compound & space group & method & remark & formation energy [eV atom⁻¹] \\
\hline
Mg3Cu3In & R-3m & MS0 & doubtful: it includes the strain energy of another functional's geometry & -0.06 \\